{"formula": "reaction Ru(EtCp)(dmpd)* + H* → Ru(EtCp)* + Hdmpd* on Ru(0001) precovered with 5.0 H per nm²", "case": "1.59 nm² cell, Hdmpd: 2,4-dimethyl-1,3-pentadiene, dmpd: 2,4-dimethylpentadienyl", "xc": "rev-vdW-DF2", "remark": "this method missed its lab check on clean surfaces' barriers; the barrier may be too high, as the path starts above the reactants' lowest state; the search may have missed a lower arrangement of the layer; the barrier may be too low, as DFT didn't follow the whole path; DFT didn't follow the whole path", "activation barrier from the separately adsorbed reactants [eV]": 1.21}
{"formula": "reaction Co(EtCp)2* + H* → Co(EtCp)* + EtCpH* on Al/Co-terminated CoAl(110)", "case": "EtCpH: 1-ethylcyclopentadiene", "xc": "r2SCAN+rVV10//rev-vdW-DF2", "remark": "the same calculation in rev-vdW-DF2 missed its lab check; the energy of spin polarization is rev-vdW-DF2's; may be too high, as its change with spin is borrowed; DFT didn't follow the whole path; the slab's lower magnetic state isn't used", "activation barrier from the separately adsorbed reactants [eV]": 1.47}
{"formula": "the reaction CH3CH(CH3)NC(CH3)NC(CH3)CH3* + O* → CH3CH(CH3)NC(CH3)NC(CH2)CH3* + OH* on Cu(111)", "xc": "rev-vdW-DF2", "remark": "this method missed its lab check", "activation barrier from the separately adsorbed reactants [eV]": 0.08}
{"formula": "reaction HI* + F* → HF* + I* on Mo(110)", "xc": "r2SCAN+rVV10//rev-vdW-DF2", "remark": "the same calculation in rev-vdW-DF2 missed its lab check", "activation barrier from the separately adsorbed reactants [eV]": 0.07}
{"formula": "cyclo[CH(O)CHCHCHCH]_ad + O_ad → cyclo[CCHCH(O)CHCH]_ad + OH_ad on the (211) surface of Ir", "xc": "RPBE//rev-vdW-DF2", "remark": "a much lower path may exist", "activation barrier from the separately adsorbed reactants [eV]": 2.51}
{"formula": "reaction WH2Cp2* + O* → WH2(cyclo[CCHCHCHCH])(Cp)* + OH* on W(110)", "xc": "rev-vdW-DF2", "remark": "this method missed its lab check; the barrier may be far too high, as the path may not begin at the reactant's lowest pose", "activation barrier from the separately adsorbed reactants [eV]": 1.90}
{"formula": "reaction Rh(Me-amd)* + H* → Rh* + HMe-amd* on Rh(111)", "case": "HMe-amd: N,N'-dimethylacetamidine, Me-amd: N,N'-dimethylacetamidinate", "xc": "rev-vdW-DF2", "remark": "this method missed its lab check; the saddle is only one stage's, and another may be higher; DFT didn't follow the whole path", "activation barrier from the separately adsorbed reactants [eV]": 0.66}
{"formula": "reaction TiF4* + Al* → TiF3* + AlF* on Al-terminated γ-TiAl(110)", "xc": "RPBE//rev-vdW-DF2", "remark": "the saddle is only one stage's, and another may be higher; DFT didn't follow the whole path", "activation barrier from the separately adsorbed reactants [eV]": 0.49}
{"formula": "MoI4(a) + H(a) → MoI3(a) + HI(a) on tetragonal MoSi2(112) (Si-terminated)", "xc": "optB88-vdW//rev-vdW-DF2", "remark": "the same calculation in rev-vdW-DF2 missed its lab check; close to its periodic image, so may depend on the cell's size; further bonds break past the saddle", "activation barrier from the separately adsorbed reactants [eV]": 1.71}
{"formula": "RuCl2(CO)3(a) + H(a) → RuCl(CO)3(a) + HCl(a) on CsCl-type RuSi(110) (Ru/Si-terminated)", "xc": "optB88-vdW//rev-vdW-DF2", "remark": "the same calculation in rev-vdW-DF2 missed its lab check", "activation barrier from the separately adsorbed reactants [eV]": 1.00}